{"compound": "Ba₂Pt₆SiP", "space_group": "R3̄m", "method": "r²SCAN", "principal EFG component V_zz at the Ba site [×10²¹ V/m²]": -6.66, "quadrupole asymmetry parameter for barium": 0.00, "absolute value of the nuclear quadrupole coupling constant of barium [MHz]": 38.0, "frequency of the uppermost Ba NQR line [MHz]": 19.0, "principal EFG component V_zz at the Si site [×10²¹ V/m²]": -3.98, "quadrupole asymmetry parameter for silicon": 0.00}
{"compound": "LaSc2O2N", "space_group": "P-3m1", "method": "r²SCAN", "principal EFG component V_zz at the La site [×10²¹ V/m²]": -21.7, "quadrupole asymmetry parameter for lanthanum": 0.00, "absolute value of the nuclear quadrupole coupling constant of lanthanum [MHz]": 108, "frequency of the uppermost La NQR line [MHz]": 23.2, "principal EFG component V_zz at the Sc site [×10²¹ V/m²]": 1.10, "quadrupole asymmetry parameter for scandium": 0.00}
{"compound": "Y₂PdZn", "space_group": "P4/mmm", "method": "r²SCAN", "principal EFG component V_zz at the Y site [×10²¹ V/m²]": 0.28, "quadrupole asymmetry parameter for yttrium": 0.00, "principal EFG component V_zz at the Pd site [×10²¹ V/m²]": -2.85, "quadrupole asymmetry parameter for palladium": 0.00, "absolute value of the nuclear quadrupole coupling constant of palladium [MHz]": 45.5, "frequency of the uppermost Pd NQR line [MHz]": 13.7}
{"compound": "MgCrP2O7", "space_group": "P-1", "method": "r²SCAN+U", "principal EFG component V_zz at the Mg site [×10²¹ V/m²]": 1.92, "quadrupole asymmetry parameter for magnesium": 0.35, "absolute value of the nuclear quadrupole coupling constant of magnesium [MHz]": 9.24, "frequency of the uppermost Mg NQR line [MHz]": 2.71, "principal EFG component V_zz at the Cr site [×10²¹ V/m²]": 1.21, "quadrupole asymmetry parameter for chromium": 0.31}
{"compound": "Cs₂LaInBr₆", "space_group": "P2₁/c", "method": "r²SCAN+rVV10", "principal EFG component V_zz at the Cs site [×10²¹ V/m²]": -1.97, "quadrupole asymmetry parameter for cesium": 0.94, "absolute value of the nuclear quadrupole coupling constant of cesium [MHz]": 0.163, "frequency of the uppermost Cs NQR line [MHz]": 0.032, "principal EFG component V_zz at the La site [×10²¹ V/m²]": 2.42, "quadrupole asymmetry parameter for lanthanum": 0.61}
{"compound": "SrPa₂Se₆", "space_group": "P3̄1m", "method": "r²SCAN+rVV10", "principal EFG component V_zz at the Se site [×10²¹ V/m²]": 1.60, "quadrupole asymmetry parameter for selenium": 0.83}
{"compound": "Y₂RhGeSi", "space_group": "C2/m", "method": "r²SCAN", "principal EFG component V_zz at the Rh site [×10²¹ V/m²]": 4.70, "quadrupole asymmetry parameter for rhodium": 0.27, "principal EFG component V_zz at the Ge site [×10²¹ V/m²]": 9.86, "quadrupole asymmetry parameter for germanium": 0.76, "absolute value of the nuclear quadrupole coupling constant of germanium [MHz]": 46.7, "frequency of the uppermost Ge NQR line [MHz]": 7.41}
{"compound": "Ag2CuAl", "space_group": "P4mm", "method": "r²SCAN", "principal EFG component V_zz at the Cu site [×10²¹ V/m²]": 0.46, "quadrupole asymmetry parameter for copper": 0.00, "absolute value of the nuclear quadrupole coupling constant of copper [MHz]": 2.45, "frequency of the uppermost Cu NQR line [MHz]": 1.22, "principal EFG component V_zz at the Al site [×10²¹ V/m²]": 0.20, "quadrupole asymmetry parameter for aluminum": 0.00}
{"compound": "BaLaS₂F", "space_group": "P4/nmm", "method": "r²SCAN+rVV10", "principal EFG component V_zz at the Ba site [×10²¹ V/m²]": 4.04, "quadrupole asymmetry parameter for barium": 0.00, "absolute value of the nuclear quadrupole coupling constant of barium [MHz]": 23.0, "frequency of the uppermost Ba NQR line [MHz]": 11.5, "principal EFG component V_zz at the La site [×10²¹ V/m²]": -13.1, "quadrupole asymmetry parameter for lanthanum": 0.00}
{"compound": "YIr₂Ga₂", "space_group": "P4/nmm", "method": "r²SCAN", "principal EFG component V_zz at the Y site [×10²¹ V/m²]": 0.93, "quadrupole asymmetry parameter for yttrium": 0.00}
{"compound": "Sr₃PbCl₈", "space_group": "I4/mmm", "method": "r²SCAN+rVV10", "principal EFG component V_zz at the Pb site [×10²¹ V/m²]": 0.093, "quadrupole asymmetry parameter for lead": 0.00, "principal EFG component V_zz at the Cl site [×10²¹ V/m²]": 1.91, "quadrupole asymmetry parameter for chlorine": 0.01, "absolute value of the nuclear quadrupole coupling constant of chlorine [MHz]": 3.77, "frequency of the uppermost Cl NQR line [MHz]": 1.88}
{"compound": "SrHgRuO₅", "space_group": "P6₃/m", "method": "r²SCAN", "principal EFG component V_zz at the Ru site [×10²¹ V/m²]": -13.6, "quadrupole asymmetry parameter for ruthenium": 0.31, "absolute value of the nuclear quadrupole coupling constant of ruthenium [MHz]": 151, "frequency of the uppermost Ru NQR line [MHz]": 44.6}
{"compound": "C₁₅H₉F₅N₂O₂SSe", "space_group": "P1̄", "method": "r²SCAN+rVV10", "principal EFG component V_zz at the Se site [×10²¹ V/m²]": 31.0, "quadrupole asymmetry parameter for selenium": 0.74, "principal EFG component V_zz at the S site [×10²¹ V/m²]": -10.7, "quadrupole asymmetry parameter for sulfur": 0.02, "absolute value of the nuclear quadrupole coupling constant of sulfur [MHz]": 18.0, "frequency of the uppermost S NQR line [MHz]": 9.00}
{"compound": "(NH4)2TeBr6", "space_group": "Fm-3m", "method": "r²SCAN+rVV10", "principal EFG component V_zz at the N site [×10²¹ V/m²]": 0.00, "principal EFG component V_zz at the H site [×10²¹ V/m²]": 3.10, "quadrupole asymmetry parameter for hydrogen": 0.00, "absolute value of the nuclear quadrupole coupling constant of hydrogen [MHz]": 0.214, "frequency of the uppermost H NQR line [MHz]": 0.160, "principal EFG component V_zz at the Te site [×10²¹ V/m²]": 0.00}
{"compound": "LiCrF4", "space_group": "P21/c", "method": "r²SCAN+U", "principal EFG component V_zz at the Li site [×10²¹ V/m²]": 0.134, "quadrupole asymmetry parameter for lithium": 0.40, "absolute value of the nuclear quadrupole coupling constant of lithium [MHz]": 0.129, "frequency of the uppermost Li NQR line [MHz]": 0.066, "principal EFG component V_zz at the Cr site [×10²¹ V/m²]": -6.07, "quadrupole asymmetry parameter for chromium": 0.13}
{"compound": "Ca₂Rh₃Bi₄", "space_group": "Fmmm", "method": "r²SCAN", "principal EFG component V_zz at the Ca site [×10²¹ V/m²]": 2.89, "quadrupole asymmetry parameter for calcium": 0.28, "absolute value of the nuclear quadrupole coupling constant of calcium [MHz]": 2.85, "frequency of the uppermost Ca NQR line [MHz]": 0.605, "principal EFG component V_zz at the Bi site [×10²¹ V/m²]": -47.1, "quadrupole asymmetry parameter for bismuth": 0.17}
{"compound": "GaSnGe₂", "space_group": "I4̄2d", "method": "r²SCAN", "principal EFG component V_zz at the Ge site [×10²¹ V/m²]": -4.13, "quadrupole asymmetry parameter for germanium": 0.79, "absolute value of the nuclear quadrupole coupling constant of germanium [MHz]": 19.6, "frequency of the uppermost Ge NQR line [MHz]": 3.09}
{"compound": "BaCu₂Sb₂Se₆", "space_group": "P1̄", "method": "r²SCAN+rVV10", "principal EFG component V_zz at the Ba site [×10²¹ V/m²]": 10.4, "quadrupole asymmetry parameter for barium": 0.87, "absolute value of the nuclear quadrupole coupling constant of barium [MHz]": 59.6, "frequency of the uppermost Ba NQR line [MHz]": 33.4, "principal EFG component V_zz at the Cu site [×10²¹ V/m²]": 9.94, "quadrupole asymmetry parameter for copper": 0.28}
{"compound": "C₁₂H₈ClN₃OS", "space_group": "P1̄", "method": "r²SCAN+rVV10", "principal EFG component V_zz at the O site [×10²¹ V/m²]": 13.9, "quadrupole asymmetry parameter for oxygen": 0.09, "absolute value of the nuclear quadrupole coupling constant of oxygen [MHz]": 8.58, "frequency of the uppermost O NQR line [MHz]": 2.57, "principal EFG component V_zz at the S site [×10²¹ V/m²]": 21.9, "quadrupole asymmetry parameter for sulfur": 0.42}
{"compound": "BaMgCuSn2", "space_group": "I-4m2", "method": "r²SCAN", "principal EFG component V_zz at the Sn site [×10²¹ V/m²]": -12.1, "quadrupole asymmetry parameter for tin": 0.95}
{"compound": "YScSi₄CN₆", "space_group": "P6₃mc", "method": "r²SCAN", "principal EFG component V_zz at the Y site [×10²¹ V/m²]": -0.187, "quadrupole asymmetry parameter for yttrium": 0.00, "principal EFG component V_zz at the Sc site [×10²¹ V/m²]": -1.04, "quadrupole asymmetry parameter for scandium": 0.00, "absolute value of the nuclear quadrupole coupling constant of scandium [MHz]": 5.52, "frequency of the uppermost Sc NQR line [MHz]": 1.18}
{"compound": "PaNI", "space_group": "R-3m", "method": "r²SCAN+rVV10", "principal EFG component V_zz at the N site [×10²¹ V/m²]": -0.40, "quadrupole asymmetry parameter for nitrogen": 0.00, "absolute value of the nuclear quadrupole coupling constant of nitrogen [MHz]": 0.200, "frequency of the uppermost N NQR line [MHz]": 0.150, "principal EFG component V_zz at the I site [×10²¹ V/m²]": 8.53, "quadrupole asymmetry parameter for iodine": 0.00}
{"compound": "Ca₂Cu(PO₄)₂", "space_group": "P1̄", "method": "r²SCAN+U", "principal EFG component V_zz at the Ca site [×10²¹ V/m²]": -2.74, "quadrupole asymmetry parameter for calcium": 0.85, "absolute value of the nuclear quadrupole coupling constant of calcium [MHz]": 2.71, "frequency of the uppermost Ca NQR line [MHz]": 0.535, "principal EFG component V_zz at the Cu site [×10²¹ V/m²]": -10.7, "quadrupole asymmetry parameter for copper": 0.16}
{"compound": "YCo₄Sb₂", "space_group": "P4₂/mnm", "method": "r²SCAN", "principal EFG component V_zz at the Sb site [×10²¹ V/m²]": 10.8, "quadrupole asymmetry parameter for antimony": 0.74, "absolute value of the nuclear quadrupole coupling constant of antimony [MHz]": 141, "frequency of the uppermost Sb NQR line [MHz]": 39.0}